Computed values

cubic boron monophosphide (BP) (F-43m), Ti_B at the (111) CTB, rotation-type twin, net charge +1, vs. the equivalent bulk site on whichever side of the polar fault is lower in energy; HSE06 on r2SCAN geometries (VASP) (remark: not checked against measurements; uncertain by about 0.005 eV from the potential step across the fault); site energy (1.0 Å from the fault's middle towards the anion face, in hexagonal stacking) 0.187 eV; site energy (1.6 Å from the fault's middle towards the cation face, in cubic stacking) -0.258 eV
Cu (Fm-3m), solute Pt on the (100) surface, unreconstructed, with the step along [011], on the vicinal (9 -1 1) surface with terraces 11.4 Å wide, one Pt per 7.6 Å of step, relative to Pt in place of a top-layer Cu atom in the terrace's middle; GGA-PBEsol (remark: not checked against measurements); site energy (in place of a step-edge Cu atom) 0.04 eV; site energy (in place of a top-layer Cu atom at the step's foot) -0.26 eV; site energy (attached to the step as an adatom, with the extra Cu atom at the bulk's energy) 0.65 eV; site energy (as an adatom on the terrace, with the extra Cu atom at the bulk's energy) 1.22 eV